Compound	Space group	System	Functional	Remark	Result
sodalite-type Mg4P6N12S	-	vacancy on the Mg sublattice (V(Mg))	r2SCAN with HSE06 band edges	-	unpaired-electron count n_unp at a net charge of -1 1; unpaired-electron count n_unp at a net charge of -2 0.00
strontium magnesium copper arsenide Sr3Mg2Cu2As4	P-3m1, #164	La substitutional on Sr (La(Sr)), at (0, 0, 0), Wyckoff 1a	r2SCAN with HSE06 band edges	further charges may be stable	unpaired-electron count n_unp at a net charge of +1 0.00; unpaired-electron count n_unp at a net charge of 0 1
BaSrCu2Se2F2	P4mm, #99	vanadium substitutional on Cu	r2SCAN with HSE06 band edges	-	unpaired-electron count n_unp at a net charge of +2 2; unpaired-electron count n_unp at a net charge of +1 3; unpaired-electron count n_unp at a net charge of 0 4; unpaired-electron count n_unp at a net charge of -1 5
BaAgSeF	P4/nmm, #129	Sr substitutional on Ag (Sr(Ag))	r2SCAN with HSE06 band edges	further charges may be stable	unpaired-electron count n_unp at a net charge of +1 0.00; unpaired-electron count n_unp at a net charge of 0 1
GaAlSb2	P-4m2	Sb on Al's site	r2SCAN+rVV10 with HSE06 band edges	-	unpaired-electron count n_unp at a net charge of +2 0.00; unpaired-electron count n_unp at a net charge of +1 1; unpaired-electron count n_unp at a net charge of 0 0.00
CuHg2BS4	I-4, #82	vacancy on the B sublattice (V(B))	r2SCAN with HSE06 band edges	-	unpaired-electron count n_unp at a net charge of +3 0.00; unpaired-electron count n_unp at a net charge of +1 0.00; unpaired-electron count n_unp at a net charge of 0 1; unpaired-electron count n_unp at a net charge of -1 0.00; unpaired-electron count n_unp at a net charge of -3 0.00
scheelite-type scandium vanadate	-	vacancy on the O sublattice (v(O))	r2SCAN with HSE06 band edges	-	unpaired-electron count n_unp at a net charge of +2 0.00; unpaired-electron count n_unp at a net charge of +1 1; unpaired-electron count n_unp at a net charge of 0 0.00
beta-silver metavanadate	Cm, #8	vacancy on the O sublattice (v(O)), at (0.43, 0, 0.85), Wyckoff 2a	r2SCAN with HSE06 band edges	-	unpaired-electron count n_unp at a net charge of +2 0.00; unpaired-electron count n_unp at a net charge of +1 1; unpaired-electron count n_unp at a net charge of -1 1